Task: estimate the DFT-PBEsol result for SnRh$_2$Y (I4/mmm).
Answer: bulk modulus 154 GPa

Q: What does DFT-r2SCAN give for ScAg3As2O8 (C2/m) (remark: doubtful)?
A: The hole mass (harmonic mean over directions) is 3.643 m_e.

Q: What does HSEsol give for CoRbF$_6$ (R$\bar{3}$m) (on the lattice of RbIrF6)?
A: The magnetic moment is 0.25 μB/atom.

Q: What does HSE06+D3 give for Cl (R$\bar{3}$m) (remark: doubtful: two programs disagree under rVV10)?
A: The calculated smallest direct gap is 3.642 eV.

Task: estimate the MACE-MPA-0 (machine-learned potential) result for delta-Ni$_2$Al$_3$ (-3% uniaxial strain along [11-20]) (remark: without LO-TO splitting).
Answer: highest zone-center phonon 374 cm-1

Q: What does HSE06+D3(BJ) give for TaRbOBr$_4$ (C2)?
A: The formation energy is -1.84 eV/atom.

Q: What does DFT-r2SCAN give for Hg$_3$MgS$_2$Se$_2$ (R$\bar{3}$m) (on the lattice of MgPb3S2Se2)?
A: The mean distance to the nearest neighbour is 2.930 Å and the mean distance from the Hg site to its 6 nearest neighbours is 2.995 Å.

Q: What does DFT-PBEsol give for SnCdSe$_2$ (P4/mmm) (on the lattice of CdHgSe2)?
A: The density of states within about 0.2 eV of the Fermi level is 0.200 states/eV per atom and the mean Fermi velocity is 7.523 10⁵ m/s.

Task: estimate the DFT-r2SCAN result for α-V$_2$Zn$_2$O$_7$ (+1% biaxial strain in the (001) plane).
Answer: longest distance from O to its first shell of neighbours 1.773 Å and strain normal to the (001) plane -0.836 %

Q: What does SevenNet-0+D3(BJ) (machine-learned potential) give for Rb2LiTlI4 (P2/m)?
A: The lowest optical phonon at the zone centre (negative if imaginary) is -90.65 cm⁻¹.

Q: What does PBE0 give for In$_2$BP$_3$ (I$\bar{4}$m2) (+3% uniaxial strain along [001])?
A: The calculated smallest direct gap is 1.760 eV.

Task: estimate the DFT-HSE06 result for SnMg$_4$Se$_2$Te$_3$ (R3m).
Answer: calculated band gap 0.36 eV

Q: What does vdW-DF3-opt1 give for Ga$_2$ZnMgSr (I$\bar{4}$m2)?
A: The formation energy is -0.38 eV/atom.

Q: What does DFT-HSE06 give for SrLi$_2$I$_4$ (C2/m)?
A: The formation energy is -1.65 eV/atom.

Q: What does DFT-r2SCAN give for NbTiBa$_2$O$_6$ (Fm$\bar{3}$m)?
A: The lattice constant a is 8.097 Å, the density is 6.398 g/cm³, the mean distance to the nearest neighbour is 2.189 Å, the shortest distance from Ti to its first shell of neighbours is 2.019 Å and the longest distance from Ti to its first shell of neighbours is 2.019 Å.

Task: estimate the PBEsol0 result for Pb2CdSe3 (P-3m1).
Answer: calculated band gap 1.32 eV